DFT results

C<sub>2</sub>Mo<sub>3</sub>N<sub>2</sub>Nb in No. 156 (biaxially strained by +3.6% in the (0001) plane, cell otherwise fixed) was studied in r2SCAN, where its avg. NN distance r<sub>NN</sub> equals 2.215 Å, its shortest center-to-vertex distance in the Mo coordination polyhedron equals 2.183 Å and its maximum first-shell bond length around molybdenum equals 2.308 Å.